Calculated properties

Formula & Space group & Functional & Volume [Å³ per atom] \\
\hline
Ti3Ir2RhIn3 & P-62m & PBEsol & 16.5 \\
In4GaAs2Sb3 & Imm2 & r²SCAN & 31.2 \\
TiRuTaVO$_8$ & Imm2 & MACE-MPA-0 (machine-learned potential) & 11.2 \\
Hf$_4$Ag$_3$PdCu$_4$ & I4mm & r²SCAN & 16.5 \\